Simulation summary

the reaction CH3O* → HCHO* + H* on Si-terminated tetragonal WSi2(112) by RPBE//rev-vdW-DF2 (remark: not checked against measurements) → Δ_rE for separately adsorbed species 0.43 eV